{"formula": "Ni₂TmP₂", "sg": "I4/mmm", "xc": "r²SCAN", "remark": "4f moments left out", "magnetic moment per atom [μB per atom]": 0.00}
{"formula": "K2NiF4-type ZnRb₂F₄", "xc": "r²SCAN", "ρ [g/cm³]": 4.44, "energy above the convex hull of competing phases [meV atom⁻¹]": -12, "cohesive energy [eV/atom]": 3.78}